Q: What does PBEsol (partly with r2SCAN force constants) + T-matrix and Boltzmann transport give for a tin dopant on a gallium site in β-Ga2O3 [C2/m, monoclinic] (direction-averaged, octahedral Ga position, defect charge +1, N_defect = 1 x 10^20 cm^-3, carrier scattering of phonons omitted) (remark: the same calculation in r2SCAN missed its lab check on dopants that give free carriers; the defect's scattering is probably a little low)?
A: The LTC at 300 K with the defect modelled solely by changes in interatomic force constants is 16.4 W/m·K.

Task: estimate the r2SCAN with semicore states result for a Zn atom (bonded to 4 O at 1.92 to 2.05 Å) in amorphous In-Ga-Zn oxide (In:Ga:Zn = 3:1:2) (defect-free, quenched sample 6) (remark: such values missed their lab check; a learned potential made the glass).
Answer: ⁶⁷Zn quadrupole coupling constant (C_Q) -18.1 MHz

Task: estimate the harmonic transition-state theory on optB88-vdW//rev-vdW-DF2 result for the formation of Al(CH3CH(CH2)CH3)* and F* from Al(CH3CH(CH2)CH3)F* on the CoAl(110) surface terminated by aluminum and cobalt (remark: the same calculation in rev-vdW-DF2 missed its lab check on barriers).
Answer: log10 of the rate constant of the forward reaction in s⁻¹ at 200 °C 6.2, log10 of the rate constant of the forward reaction in s⁻¹ at 300 °C 7.3, log10 of the rate constant of the forward reaction in s⁻¹ at 400 °C 8.1 and log₁₀(k_−1/s⁻¹), reverse step, per site with θ = 1 for each reacting adsorbate, T = 300 °C 12.2

Q: What does transition-state theory on rev-vdW-DF2//r2SCAN+rVV10 give for the reaction Ru(tmm)(CO)3 → Ru(tmm)(CO)2* + CO* (Ru(tmm)(CO)3 = tricarbonyl(trimethylenemethane)ruthenium) at a full inhibitor layer of acetylacetone (enol) (bound by Hacac → C5H7O2* + ½ H2; 2.4 per nm²), less one molecule per cell, on bare Pt(111) (1.67 nm² cell, gas at 10 Pa) (remark: not checked against measurements; with estimated vibrations)?
A: The Arrhenius activation energy of the reaction from the adsorbed state at 250 °C is 0.26 eV, the base-10 logarithm of the unimolecular rate constant from the adsorbed state in s⁻¹ at 250 °C is 10.6, the log kb (base 10, backward reaction, s⁻¹) at 250 °C is 12.0 and the log10 of the forward turnover frequency in s⁻¹ at 250 °C, neglecting the reverse reaction is 4.2.

Q: What does r2SCAN molecular dynamics give for one impact of a neutral 35 eV Ar atom on HfO2(-111) (monoclinic, fluorinated, 18.3 F/nm²) (incident along the normal, aimed at a point 0.1 Å from the highest Hf atom, on a line that passes 0.54 Å from F 1.8 Å above the top and 0.10 Å from Hf at the top, slab at 0 K, depths below the host's highest atom, negative above it) (remark: one trajectory, not a mean)?
A: The projectile depth after 36 fs is -1.86 Å, the projectile depth after 49.5 fs is -1.67 Å, the projectile depth after 78.9 fs is -2.30 Å, the projectile depth after 106.6 fs is -3.11 Å, the projectile depth after 146.3 fs is -4.40 Å and the projectile depth after 172.2 fs is -5.24 Å.

Task: estimate the transition-state theory on optB88-vdW//r2SCAN+rVV10 (no better than guessing on published processes) result for the initial uptake of bis(2,4-dimethylpentadienyl)ruthenium with no inhibitor on W(110) (clean) vs. a-SiO2 (4.1 OH nm⁻²) (precursor supplied at 10 Pa) (remark: r2SCAN+rVV10 missed its lab check on sticking probabilities; first steps on ideal surfaces, not a film's selectivity; one patch of a glass that a learned potential made; the limits are for a further step that takes 1 s or no time; the slab has a lower form; this approach missed its lab check on selectivity; uptake on SiO2 is rough; uptake on W(110) may be too high).
Answer: lower limit of log10 of the uptake-rate ratio W(110)/SiO2 at 150 °C 0.0 and orders of magnitude by which uptake on W(110) is faster than on SiO2 at 150 °C, upper limit 6.0

Task: estimate the r2SCAN+rVV10 with PBEsol's Born charges and ε∞ result for rutile TiO2 with 2 Y for Ti and 2 interstitial Li in 8 formula units (lowest arrangement found, stress-free, space group Ima2, the ideal rutile cell's axes a ≤ b, single domain at 0 K and fixed strain) (remark: this method missed its lab check; functionals disagree over twofold along one direction; functionals disagree on how polar it is; the cell is polar, so this may be a frozen ferroelectric's response; undoped rutile TiO2 comes out much too soft).
Answer: lowest eigenvalue of ε(0) 20.7, median eigenvalue of the static permittivity tensor εs 41.3 and largest principal zero-frequency dielectric constant 49.6

Q: What does optB88-vdW//rev-vdW-DF2 give for Rh(CH2CHCH2)3 adsorbed on the Rh(111) surface precovered with 3.2 × 10^14 CH2CHCH2/cm² (lateral cell area: 1.57 nm²) (remark: the same calculation in rev-vdW-DF2 missed its lab check on clean surfaces)?
A: The Ead (negative = bound) is -0.62 eV.

Task: estimate the r2SCAN+rVV10 result for interstitial B at the coincidence interface of C54 TiSi2(001) with two sheets of graphene (one solute atom per 0.59 nm², matched at 1:4 surface cells, rotated by 0.1°, graphene strained by -2.8% and -3.4%, with a the shortest axis and c the longest) (remark: not checked against measurements; an idealized interface, with no sites tried inside the graphene).
Answer: ΔE_seg for the preferred segregation site, vs an interstitial site in bulk TiSi2 (<0 = bound) 0.03 eV

Task: estimate the HSE06 on r2SCAN geometries result for the recoil ejection of NH from the surface of β-Si3N4(0001) with 6.0 Cl and 6.0 NH per nm² (kick along the outward normal to the group NH as a whole, which has 2 N-Si bonds to the surface and whose N lies 1.88 Å below the highest atom, 1.50 nm² cell at 0 K) (remark: not checked against measurements).
Answer: energy cost of removing a neutral NH group with both fragment and surface held rigid 7.36 eV

Task: estimate the RPBE//r2SCAN+rVV10 result for initially bare Cu(111), after adsorbing 9.1 H per nm² (0.66 nm² cell) (remark: r2SCAN+rVV10 missed its lab check on level shifts).
Answer: E_vac − EF 4.68 eV and work function shift with respect to the unmodified surface 0.02 eV

Q: What does r²SCAN give for a Ga atom (bonded to 4 O; 3.97 Å from the defect) at an O vacancy holding one H (charge -1; as H on metal; the missing O was bonded to 4 Zn; nearest metals Zn at 1.8 Å, Zn at 1.8 Å, Zn at 2.2 Å, Zn at 2.7 Å and Zn at 3.3 Å) in a-GaZnO (Ga:Zn = 1:5) (remark: not checked against measurements; a learned potential made the glass; metals trap two of the electrons, and in HSE06 such forms are almost never as stable as charge +1; without the cell's charged background, about 0.2 eV higher per unit of positive charge; with the core hole its sign may differ)?
A: The ΔEB(Ga 1s, initial state) with respect to the pristine-film Ga average is 0.08 eV and the initial-state Ga 1s core-level binding energy shift relative to the same atom in the defect-free structure is 0.07 eV.